{"formula": "CaMg₂ZnBi₂N₆", "sg": "P1", "xc": "WC", "remark": "doubtful: it includes the strain energy of another functional's geometry", "mixing energy relative to CaMg₃Bi₂N₆ and CaZn₃Bi₂N₆ in the P1 structure [meV/atom]": 5.447}